According to r²SCAN, cubic ScTcAl$_2$ (space group Fm$\bar{3}$m) has an E$_f$ of -0.41 eV/atom.

According to PBEsol, Reuss's bound at 300 K, Ba2Pd3Ge5 (space group Ibam) has a Reuss-averaged bulk modulus at 300 K (PBEsol) of 75 GPa.

According to r2SCAN+rVV10, LiSrAlSb2 (space group I-4m2) has an E$_f$ of -0.75 eV/atom.

According to HSE, cubic CsLi$_2$YF$_6$ (space group Fm$\bar{3}$m) has a net magnetization of 0.00 μB per atom.

At the an independent-particle absorption spectrum (r2SCAN+D4, shifted to HSE06's gap) level, monoclinic Te$_3$Cl$_2$ (space group P2$_1$/c) (remark: by direct transitions alone, 0.07 eV above the indirect gap) shows an absorption onset (α = 1 μm⁻¹) of 2.03 eV.

At the r2SCAN+rVV10 level, orthorhombic V$_3$RhH (space group Amm2) shows a largest local moment of 0.64 Bohr magnetons, a μ$_{0M}$ of 0.22 T and a spin polarization ratio at the Fermi energy (absolute value) of 66 %.

At the HSE06, on the structure from r2SCAN+rVV10, of the electrons alone, at long wavelengths level, trigonal CaInSbTe (space group P3m1) shows a HSE06 birefringence of 0.164 and a HSE06 refractive index of 3.110.

According to GGA-PBEsol, trigonal Ag$_3$O (space group P$\bar{3}$1m) has an electron–phonon coupling constant times mean square phonon energy of 105 meV² and an ω$_{ln}$ of 16.3 meV.